Computed values

We ran GGA-PBEsol on Al3Ni3Co (Imm2) and found that its frequency of the lowest Γ-point optical mode (negative values denote imaginary frequencies) is 89.98 cm⁻¹. We ran GGA-PBEsol on Zn4CdSeTe4 (R3m) and found that its frequency of the lowest Γ-point optical mode (negative values denote imaginary frequencies) is 25.72 cm⁻¹. When La3GeS2 (P-3m1) is calculated with PET-OMat-S (machine-learned potential), the frequency of the lowest Γ-point optical mode (negative values denote imaginary frequencies) is 75.07 cm⁻¹. When Pd2La2SiAs (P-6m2) is calculated with GGA-PBEsol, the frequency of the lowest Γ-point optical mode (negative values denote imaginary frequencies) is 27.90 cm⁻¹. When Pb2MgS3 (P-3m1) is calculated with GGA-PBEsol, the frequency of the lowest Γ-point optical mode (negative values denote imaginary frequencies) is 49.64 cm⁻¹. We ran GGA-PBEsol on Hf4TiC5 (I4/m) and found that its frequency of the lowest Γ-point optical mode (negative values denote imaginary frequencies) is 166.5 cm⁻¹. When Al3Cu2Rh (P4/mmm) is calculated with GGA-PBEsol, the frequency of the lowest Γ-point optical mode (negative values denote imaginary frequencies) is 116.5 cm⁻¹. We ran PET-OMat-S (machine-learned potential) on AlCu2Ag (Pmmn) and found that its frequency of the lowest Γ-point optical mode (negative values denote imaginary frequencies) is 93.30 cm⁻¹.